First-principles data

r2SCAN predicts that Mn₂FePt₅ [Cmmm] has a Mn local moment of 4.03 Bohr magnetons and a Fe local moment of -3.47 Bohr magnetons. r2SCAN predicts that Rb₂BaLaF₈ [I4̄m2] has a F local moment of 0.13 Bohr magnetons. r2SCAN gives MnNiAs [F-43m] a Mn local moment of 3.74 Bohr magnetons, a Ni local moment of 0.20 Bohr magnetons and an As local moment of -0.07 Bohr magnetons. r2SCAN predicts that Ag2UV2Se6 [C2/m] has a U local moment of 1.81 Bohr magnetons and a V local moment of 2.01 Bohr magnetons. r2SCAN gives Ni₇Rh₂Pd [P1̄] a Rh local moment of 0.76 Bohr magnetons and a Pd local moment of 0.27 Bohr magnetons. r2SCAN+U predicts that Ba₂CaCuGa₂F₁₄ [C2/c] has a Cu local moment of 0.81 Bohr magnetons. r2SCAN gives Co2Ni2Pt7 [P-1] a Co local moment of 2.22 Bohr magnetons and a Ni local moment of 1.05 Bohr magnetons. r2SCAN predicts that MgHfCo4 [F-43m] has a Mg local moment of -0.07 Bohr magnetons, a Hf local moment of -0.35 Bohr magnetons and a Co local moment of 1.64 Bohr magnetons. r2SCAN gives Y₂AuB₂ [Cmmm] an Y local moment of 0.04 Bohr magnetons. r2SCAN+U predicts that LiV2F6 [P42/mnm] has a V local moment of 1.92 Bohr magnetons. r2SCAN gives V₆WFe [Amm2] a W local moment of -0.14 Bohr magnetons and a Fe local moment of -1.74 Bohr magnetons. r2SCAN gives Eu₂NiPdGa₄ [Amm2] a Ni local moment of -0.05 Bohr magnetons. r2SCAN predicts that Na₄ScNp₃S₈ [R3̄m] has a Sc local moment of 0.07 Bohr magnetons and a Np local moment of 3.62 Bohr magnetons. r2SCAN predicts that CoNi4Cu5 [C2/m] has a Co local moment of 2.07 Bohr magnetons. r2SCAN+U gives Cu3Mn(PO4)4 [Pm] a Mn local moment of 3.19 Bohr magnetons. r2SCAN+rVV10 predicts that LaEu₂SnN [P4/mmm] has a La local moment of 0.07 Bohr magnetons, a Eu local moment of 6.61 Bohr magnetons, a Sn local moment of -0.13 Bohr magnetons and a N local moment of -0.17 Bohr magnetons. r2SCAN predicts that NiMn₃Cr₈S₁₆ [R3m] has a Ni local moment of -1.35 Bohr magnetons. r2SCAN+rVV10 gives Rb₃Np₂PuSe₆ [C2/m] a Np local moment of 3.74 Bohr magnetons and a Pu local moment of 4.88 Bohr magnetons. r2SCAN gives TaCo₄Al₃ [I4/mmm] a Ta local moment of -0.15 Bohr magnetons and a Co local moment of 0.77 Bohr magnetons. r2SCAN+rVV10 gives Hg₃ReF₆ [C2/m] a Re local moment of 0.91 Bohr magnetons. r2SCAN+U predicts that TlPuVO₆ [C2] has a Pu local moment of 1.65 Bohr magnetons. r2SCAN+rVV10 gives YRhBi₂ [P4/nmm] a Rh local moment of 0.40 Bohr magnetons. r2SCAN predicts that CoRuTe4 [P21/c] has a Co local moment of 1.18 Bohr magnetons and a Ru local moment of -0.06 Bohr magnetons. r2SCAN gives AgMnSnSe₄ [Imma] an Ag local moment of -0.03 Bohr magnetons and a Mn local moment of 3.98 Bohr magnetons. r2SCAN predicts that Eu₅Mn₂O₁₂ [C2/m] has a Mn local moment of 2.47 Bohr magnetons. r2SCAN predicts that BaSr3Pd [Pm-3m] has a Ba local moment of 0.09 Bohr magnetons. r2SCAN+U+rVV10 predicts that Na₂TlTiBr₆ [P1] has a Ti local moment of 0.89 Bohr magnetons. r2SCAN gives Zr₃FeZn₂ [Cmmm] a Fe local moment of 1.89 Bohr magnetons. r2SCAN predicts that BaAg₂CrS₄ [I222] has a Cr local moment of 1.91 Bohr magnetons and a S local moment of -0.04 Bohr magnetons. r2SCAN+U predicts that CuNiCrO4 [Imma] has a Cu local moment of -0.67 Bohr magnetons, a Ni local moment of 1.44 Bohr magnetons and a Cr local moment of 2.20 Bohr magnetons. r2SCAN predicts that Hf₂MnCo [P4/mmm] has a Hf local moment of -0.06 Bohr magnetons, a Mn local moment of -0.46 Bohr magnetons and a Co local moment of 1.17 Bohr magnetons. r2SCAN predicts that PdTcF6 [R-3] has a Pd local moment of -1.38 Bohr magnetons and a Tc local moment of 1.66 Bohr magnetons.